2H-aluminum nitride, hydrogen at an interstitial site neighboring substitutional magnesium on the aluminum site (H_i–Mg_Al), charge +1, spin 1/2, about Cs symmetry, nucleus: Al with 4 N at 1.87 to 1.91 Å, 1.91 Å from the atom with the most spin / r²SCAN on HSE06 geometries / ²⁷Al CQ: 4.05 MHz / net spin within the atom's Voronoi cell: -0.001 electrons
beta-silicon nitride (space group P63/m, No. 176), substitutional sulfur on the nitrogen site (S_N), N position 2c on the triad axis, defect with net charge +1 / r²SCAN + T-matrix (remark: not checked against measurements; the defect's scattering is probably a little low; a charged defect's resonance can depend on the cell's size; this method makes the pure crystal's conductivity far too high) / f_res,min from the phonon scattering phase shifts, sharp or broad resonance: 5.2 THz
added Ru atom in a-Y2O3, -1 charge state, Fermi level at the middle of the gap, averaged over supercells using the most stable site in each / DD-PBE0 on r²SCAN geometries (remark: not checked against measurements; a learned potential made the glass; charge or spin leaves the guest in some cells; an electronic state is unsure; the glass settled further in some cells) / E_sol (ref. free Ru atom): -0.42 eV
one H2 molecule on free-standing monolayer 1H-MoS2 with a vacancy of one Mo and all its six S neighbours, TS geometry for crossing the membrane / r²SCAN+rVV10 (remark: the gas bonds to the opening on its way, and may stay there; the molecule splits and forms again on the way; the molecule can also react with the sheet) / mean outward in-plane relaxation of the nearest atoms around the opening, away from the guest: -0.04 Å / largest shift in position of a sheet atom: 0.13 Å / strain energy of the sheet: 0.09 eV / net spin moment: 6 μB